At the r2SCAN+rVV10 level, the ligand transfer F* + HCl → Cl* + HF, which hands Cl to the added Al atom (originally bonded to 5 F) on α-AlF₃(011̄2) with one extra AlF₃ formula unit (1.92 nm² slab cell) shows an interatomic Cl-Al distance in the activated complex (bond made by the reaction) of 2.40 Å, an interatomic H-F distance in the activated complex (bond made by the reaction) of 1.18 Å, a hydrogen-chlorine distance in the transition-state geometry, for the bond that breaks of 1.52 Å, a fluorine-aluminum distance in the transition-state geometry, for the bond that breaks of 1.81 Å and a lower bound on the imaginary frequency of the first-order saddle point of 323 cm-1.